* ZnO, Pb atom occupying a Zn lattice site, neutral defects at 1e20 cm⁻³: r2SCAN + T-matrix and Boltzmann transport (remark: this method missed its lab check) ⟨τ_ph-def⁻¹⟩ at 1.5 THz (IFC perturbation only) 23 ns⁻¹, ⟨τ_ph-def⁻¹⟩ at 2 THz (IFC perturbation only) 140 ns⁻¹, ⟨τ_ph-def⁻¹⟩ at 3 THz (IFC perturbation only) 50 ns⁻¹, ⟨τ_ph-def⁻¹⟩ at 4 THz (IFC perturbation only) 41 ns⁻¹
* AlN, interstitial Ni, q = +1, S = 1/2, n_def = 1 × 10²⁰ cm⁻³, no scattering by free electrons or holes: r2SCAN + T-matrix and Boltzmann transport (remark: this method missed its lab check on dopants that give free carriers; the defect's scattering is probably a little low; leaves out scattering by the defect's spin or reorientation) ⟨τ_ph-def⁻¹⟩ at 2 THz (IFC perturbation only) 2.8 ns⁻¹, ⟨τ_ph-def⁻¹⟩ at 3 THz (IFC perturbation only) 23 ns⁻¹, ⟨τ_ph-def⁻¹⟩ at 4 THz (IFC perturbation only) 100 ns⁻¹, ⟨τ_ph-def⁻¹⟩ at 6 THz (IFC perturbation only) 120 ns⁻¹, ⟨τ_ph-def⁻¹⟩ at 8 THz (IFC perturbation only) 120 ns⁻¹, ⟨τ_ph-def⁻¹⟩ at 12 THz (IFC perturbation only) 150 ns⁻¹
* alpha-Al2O3 in R-3c, Fe atom occupying an Al lattice site, charge state +1, 2 unpaired electrons, free-carrier scattering neglected, defect concentration 1 × 10²⁰ cm⁻³: HSE06 (partly with r2SCAN force constants) + T-matrix and Boltzmann transport (remark: the same calculation in r2SCAN missed its lab check on dopants that give free carriers; the defect's scattering is probably a little low; leaves out scattering by the defect's spin or reorientation; the change in the bonds probably reaches beyond the atoms calculated) ⟨τ_ph-def⁻¹⟩ at 2 THz (IFC perturbation only) 0.26 ns⁻¹, ⟨τ_ph-def⁻¹⟩ at 3 THz (IFC perturbation only) 1.5 ns⁻¹, ⟨τ_ph-def⁻¹⟩ at 4 THz (IFC perturbation only) 5.6 ns⁻¹, ⟨τ_ph-def⁻¹⟩ at 6 THz (IFC perturbation only) 43 ns⁻¹, ⟨τ_ph-def⁻¹⟩ at 8 THz (IFC perturbation only) 54 ns⁻¹, ⟨τ_ph-def⁻¹⟩ at 12 THz (IFC perturbation only) 72 ns⁻¹
* zinc-blende GaAs in F-43m, Ta on Ga's site, charge +2, no free-carrier scattering, 1e20 defects/cm³: PBEsol (partly with r2SCAN force constants) + T-matrix and Boltzmann transport (remark: the same calculation in r2SCAN missed its lab check on dopants that give free carriers; the defect's scattering is probably a little low; from a small supercell, whose images affect the defect strongly) ⟨τ_ph-def⁻¹⟩ at 0.5 THz (IFC perturbation only) 0.10 ns⁻¹, ⟨τ_ph-def⁻¹⟩ at 1 THz (IFC perturbation only) 2.5 ns⁻¹, ⟨τ_ph-def⁻¹⟩ at 1.5 THz (IFC perturbation only) 28 ns⁻¹, ⟨τ_ph-def⁻¹⟩ at 2 THz (IFC perturbation only) 62 ns⁻¹, ⟨τ_ph-def⁻¹⟩ at 3 THz (IFC perturbation only) 48 ns⁻¹, ⟨τ_ph-def⁻¹⟩ at 4 THz (IFC perturbation only) 61 ns⁻¹